According to r2SCAN+rVV10, the band of the umbrella of CH3 bonded to C (one mode per cell) at the reacting site after the step Si-H* + Si(nPr)(OMe)3 → Si-Si(nPr)(OMe)2* + MeOH on Si(100)-(2×1), with one H on each dimer atom (1.2 nm² cell) (remark: the product may have lower forms) has a harmonic frequency of 1390 cm-1.

At the r2SCAN+rVV10 level, a gain peak (mostly the umbrella of CH3 bonded to Si; the higher in wavenumber of 2 such) in the infrared difference spectrum (after less before, reacting groups only, field normal to the surface, 20 cm-1 line width) of the step O-H* + SiMe3Cl → O-SiMe3* + HCl on hydroxylated α-Al2O3(0001), with 15.3 bridging OH per nm² (1.4 nm² cell) (remark: such values missed their lab check in r2SCAN+rVV10; the product may have lower forms) shows a harmonic frequency of 1259 cm-1.